First-principles data

| Formula | Space group | Functional | Electron effective mass [electron masses] |
|---|---|---|---|
| orthorhombic AlBGaN₃ | Imm2, orthorhombic | PBEsol+D3(BJ)-ATM | 0.42 |